Computed values

According to r²SCAN, IrAgZn<sub>4</sub> (C2/m) has a g(E<sub>F</sub>) of 0.29 per eV per atom.

At the r²SCAN level, MgRuSb (P4/nmm) shows a g(E<sub>F</sub>) of 0.61 per eV per atom.

At the r²SCAN level, Cr<sub>2</sub>AsN (Pmmn) shows a g(E<sub>F</sub>) of 0.15 per eV per atom.

At the r²SCAN level, LaGaAl<sub>2</sub> (Cmcm) shows a g(E<sub>F</sub>) of 0.30 per eV per atom.

According to r²SCAN, TaNbRhIr (I-4m2) has a g(E<sub>F</sub>) of 0.68 per eV per atom.

At the r²SCAN level, Ca<sub>2</sub>LaAg<sub>4</sub> (Immm) shows a g(E<sub>F</sub>) of 0.59 per eV per atom.

According to r²SCAN, Hf<sub>3</sub>ZnIn<sub>2</sub> (P4/mmm) has a g(E<sub>F</sub>) of 0.54 per eV per atom.

At the r²SCAN level, Ag<sub>3</sub>PtF<sub>8</sub> (C222) shows a g(E<sub>F</sub>) of 0.47 per eV per atom.